First-principles data

hydrogenated amorphous silicon carbonitride (SiCN:H) with 21% H (modelled as Si46N32C26H28), one Kr atom, at one cell's bottleneck, in a ring of 6 Si, 3 C and 3 N atoms, centred 0.7 Å from the nearest atom of the undisturbed glass, closest contact Kr to H 2.34 Å, at the transition state / r2SCAN+rVV10 (remark: the glass is a bond-switching model; bonds of the glass change) / net atomic charge on Kr (Bader) -0.04 e / maximum atomic displacement of the glass 1.67 Å / deformation energy of the glass 2.83 eV / strain energy still stored in the matrix after removal of the gas species 1.32 eV
amorphous SiC:H with a hydrogen content of 42 at.% (simulation cell Si40C44H60), one Kr atom, at rest in the lowest-energy site of one cell, centered 2.27 Å from the nearest atom of the pristine glass, shortest contact Kr–H 2.40 Å / r2SCAN+rVV10 (remark: the glass is a bond-switching model) / net atomic charge on Kr (Bader) 0.01 e / maximum atomic displacement of the glass 0.29 Å / deformation energy of the glass 0.10 eV